Calculated properties

r²SCAN+rVV10 predicts that the etch step (*O)2(*S)SiF + CH3F(g) → (*O)2SiF2 + *S(CH3) (CH3F breaking the Si-S back bond; S in place of one of the site's O neighbours) on α-cristobalite SiO₂(101) at a single-silanol coverage of 4.9 groups/nm² (simulation box with 1.63 nm² in-plane area) has a computed gap of the thin slab with its surface states (before the step) of 5.68 eV.
HSE06-D3(BJ)//r²SCAN+rVV10 predicts that the etch step (*Si)2(*SiF)Si• + CH3Cl(g) → (*Si)2(*SiF)SiCl + CH3(g) (the dangling bond taking Cl from CH3Cl) on F-terminated Si(100)-(2×1) (one F per dimer atom) (simulation box with 1.18 nm² in-plane area) (remark: its k-points omit Γ, so the gap may be too wide) has a computed gap of the thin slab with its surface states (before the step) of 1.44 eV, a highest occupied level of the slab (before the step, relative to vacuum) of -6.73 eV, a lowest unoccupied level of the slab (before the step, relative to vacuum) of -5.29 eV, a computed gap of the thin slab with its surface states (at the transition state) of 1.01 eV, a computed gap of the thin slab with its surface states (after the step, with any gaseous product gone) of 1.89 eV and a highest occupied level of the slab (after the step, with any gaseous product gone, relative to vacuum) of -7.04 eV.
HSE06-D3(BJ)//r²SCAN+rVV10 gives the etch step HBr(g) → Br (on 1 Ga) + H (on 1 N) (HBr splitting its H-Br bond, starting over Ga and N) on bare (10-10) surface of GaN (simulation box with 0.99 nm² in-plane area) a computed gap of the thin slab with its surface states (before the step) of 2.82 eV, a highest occupied level of the slab (before the step, relative to vacuum) of -6.32 eV, a lowest unoccupied level of the slab (before the step, relative to vacuum) of -3.50 eV and a computed gap of the thin slab with its surface states (with the products adsorbed) of 2.89 eV.
HSE06-D3(BJ)//r²SCAN+rVV10 predicts that the etch step HCl(g) → Cl (on 1 Al) + H (on 1 O) (HCl splitting its H-Cl bond, starting over Al and O) on a-Al₂O₃ (7.2 F/nm²) (simulation box with 1.11 nm² in-plane area) (remark: a surface atom is also pulled from its site; one patch of a glass that a learned potential made; the product has a lower form; the surface is metastable, as it has a lower form) has a computed gap of the thin slab with its surface states (with the products adsorbed) of 5.51 eV.
HSE06-D3(BJ)//r²SCAN+rVV10 gives the etch step (*Ge)2(*GeH)GeH + H2(g) → (*Ge)2GeH2 + *GeH2 (H2 breaking the Ge-Ge dimer bond) on H-terminated Ge(100)-(2×1) (one H per dimer atom) (simulation box with 1.28 nm² in-plane area) (remark: its k-points omit Γ, so the gap may be too wide) a computed gap of the thin slab with its surface states (before the step) of 1.74 eV, a highest occupied level of the slab (before the step, relative to vacuum) of -5.11 eV, a lowest unoccupied level of the slab (before the step, relative to vacuum) of -3.37 eV, a computed gap of the thin slab with its surface states (at the transition state) of 1.34 eV and a computed gap of the thin slab with its surface states (with the products adsorbed) of 1.85 eV.
HSE06-D3(BJ)//r²SCAN+rVV10 predicts that the reaction CH3* + H* → CH4(g) (recombinative desorption) at the two atoms of one dimer (Ge-CH3 and Ge-H) on otherwise chlorine-terminated Si(001)-2×1 surface (simulation box cross-sectional area: 2.36 nm2) (remark: its k-points omit Γ, so the gap may be too wide) has a computed gap of the thin slab with its surface states (before the step) of 2.29 eV, a highest occupied level of the slab (before the step, relative to vacuum) of -6.55 eV, a lowest unoccupied level of the slab (before the step, relative to vacuum) of -4.26 eV, a computed gap of the thin slab with its surface states (at the transition state) of 2.03 eV, a computed gap of the thin slab with its surface states (after the step, with any gaseous product gone) of 1.65 eV and a highest occupied level of the slab (after the step, with any gaseous product gone, relative to vacuum) of -6.52 eV.
HSE06-D3(BJ)//r²SCAN+rVV10 predicts that the reaction Al(CH3)3(g) → Al(CH3)2* + CH3* (dissociative adsorption; Al(CH3)2 goes to the Al rest atom and CH3 to the Al adatom) at an adatom and the nearest rest atom (bare Al and bare Al) on clean AlN(0001)-2×2 with Al adatoms (1.00 nm² cell) (remark: its k-points omit Γ, so the gap may be too wide) has a computed gap of the thin slab with its surface states (before the step) of 1.88 eV, a highest occupied level of the slab (before the step, relative to vacuum) of -4.66 eV, a lowest unoccupied level of the slab (before the step, relative to vacuum) of -2.78 eV and a computed gap of the thin slab with its surface states (with the products adsorbed) of 1.39 eV.
HSE06-D3(BJ)//r²SCAN+rVV10 predicts that the reaction N-SiH2(NEt2)* + N → N-SiH2(NEtCHMe)* + NH (hydrogen abstraction by a radical; following N-H* + SiH2(NEt2)2 → N-SiH2(NEt2)* + HNEt2; the grafted Si is bonded to one NH of the surface) on β-Si₃N₄(0001) terminated with 6.0 NH₂ and 6.0 NH groups per nm² (simulation box cross-sectional area: 1.50 nm2) has a computed gap of the thin slab with its surface states (before the step) of 4.20 eV, a highest occupied level of the slab (before the step, relative to vacuum) of -4.97 eV, a lowest unoccupied level of the slab (before the step, relative to vacuum) of -0.77 eV, a computed gap of the thin slab with its surface states (at the transition state) of 2.70 eV, a computed gap of the thin slab with its surface states (after the step, with any gaseous product gone) of 2.74 eV and a highest occupied level of the slab (after the step, with any gaseous product gone, relative to vacuum) of -3.65 eV.
HSE06-D3(BJ)//r²SCAN+rVV10 predicts that the etch step *GaF2 + HF(g) → *GaF2-F + H (on 1 F) (HF splitting its H-F bond) on fluorinated β-Ga2O3(010), with 2.9 terminal F and 8.7 bridging F per nm² (at a site with one Ga that starts bonded to F at 1.75, F at 1.99, O at 1.87, O at 1.87 and O at 2.05 Å, 1.37 nm² cell) (remark: the surface is metastable, as it has a lower form) has a computed gap of the thin slab with its surface states (before the step) of 4.51 eV, a highest occupied level of the slab (before the step, relative to vacuum) of -9.85 eV and a lowest unoccupied level of the slab (before the step, relative to vacuum) of -5.34 eV.